According to DFT-r2SCAN, a Zn atom (bonded to 4 O; 3.93 Å from the defect) at interstitial H (charge -1; as H on metal; nearest metals Ga at 1.6 Å, Zn at 2.6 Å, Zn at 2.9 Å, Zn at 3.0 Å and Zn at 3.0 Å) in amorphous multicomponent oxide with In, Ga and Zn cations in a mole ratio of 1:1:4 (remark: such values missed their lab check; a learned potential made the glass; usually not the lowest form at this charge) has a ⁶⁷Zn NQCC (C_Q) of 20.0 MHz and a η_Q of 0.66.
According to r²SCAN-D4/SMD//B3LYP-D4, the reaction of the OH⁻ anion with Ga(OH)2(H2O)–AsH2 (model compound for GaAs) that cleaves the Ga–As linkage in water (6 further explicit waters, etchant at 1 mol/L, hydrolysis) (remark: this method missed its lab check; includes the metal's uptake of water; the metal may hold too few waters) has a Gibbs free energy of association of the separated reactants into the reactant complex at 25 °C of -60.2 kJ mol⁻¹, a Gibbs energy of the intermediate relative to the separated reactants (with the bond broken and no new group other than water on the metal, 25 °C) of 12.1 kJ/mol, a ΔG of TS2 vs. separated reactants (H transfer, 25 °C) of 6.9 kJ mol⁻¹ and a Gibbs free energy change from the separated reactants to the product complex at 25 °C of -49.2 kJ mol⁻¹.
According to LAK on r²SCAN geometries, a Ga atom (bonded to 4 O; 3.40 Å from the defect) at interstitial H (charge +1; as a hydroxyl; nearest metals Zn at 2.5 Å, Zn at 2.6 Å, In at 2.6 Å, In at 2.6 Å and In at 2.8 Å) in amorphous multicomponent oxide with In, Ga and Zn cations in a mole ratio of 5:1:6 (remark: such values missed their lab check; a learned potential made the glass) has a ⁷¹Ga quadrupole coupling constant (C_Q) of 23.0 MHz.
At the PBEsol (partly with r²SCAN force constants) + T-matrix and Boltzmann transport level, a substitutional Sb impurity at the In site in c-In2O3 (S6-symmetric In site, charge +2, no free-carrier scattering, 1e20 defects/cm³) (remark: the same calculation in r2SCAN missed its lab check on dopants that give free carriers) shows a lattice thermal conductivity κ_L at 300 K in the mass-only approximation for defect scattering of 12.8 W/mK.
According to transition-state theory on r²SCAN+rVV10, a single Ir adatom at an A-type step on Ir(111) with 50% W in the edge row, at every other site (remark: this method missed its lab check on barriers; the added element's arrangement is assumed; the prefactor is assumed, and may be tenfold off) has a push-out rate per path for descending the step at 25 °C of 61000 s⁻¹, a push-out rate per path for descending the step at 100 °C of 2.1e+06 s⁻¹, a push-out rate per path for descending the step at 250 °C of 1.2e+08 s⁻¹ and a push-out rate per path for descending the step at 400 °C of 1.1e+09 s⁻¹.
At the r²SCAN+rVV10 level, the reaction [C2H3O2]* + HfCp(NMe2)3 → NMe2* + [C2H3O2]Hf(C5H5)(NMe2)2 (HfCp(NMe2)3 = (cyclopentadienyl)tris(dimethylamido)hafnium) at a full inhibitor layer of acetic acid (bound by AcOH + OH* → C2H3O2* + H2O; 3.4 per nm²), less one molecule per cell, on amorphous SiO2 surface with an OH density of 4.1 nm⁻² (1.45 nm² cell) (remark: an unconfirmed saddle; one patch of a glass that a learned potential made; the slab has a lower form) shows a transition-state Hf–O distance (reacting atoms) of 3.92 angstrom, a transition-state N–Si distance (reacting atoms) of 2.61 angstrom, a transition-state Hf–N distance (reacting atoms) of 2.17 angstrom and a transition-state O–Si distance (reacting atoms) of 1.67 angstrom.
According to r²SCAN+rVV10//rev-vdW-DF2, the reaction Mo((CH3)3CN)2(N(CH3)2)2(g) + 2/3 Si3H8(g) → MoSi2(s) + 2 CH3C(CH2)CH3(g) + 2 CH3NCH2(g) + 14/3 H2(g) + N2(g) (remark: this method missed its lab check, putting depositions too far uphill) has a ΔE_elec of reaction of 2.41 eV, a reaction free energy at 200 °C with each gas at 1 bar of -3.51 eV, a reaction free energy at 300 °C with each gas at 1 bar of -4.56 eV and a reaction free energy at 400 °C with each gas at 1 bar of -5.62 eV.
According to r²SCAN with semicore states, an O atom (bonded to 1 In, 1 Ga and 2 Zn at 1.82 to 2.31 Å) in a-InGaZnO4 (cooling rate 3 K/ps) (defect-free, quenched sample 5) (remark: such values missed their lab check; a learned potential made the glass) has a ¹⁷O NMR quadrupolar coupling parameter C_Q of 3.34 MHz.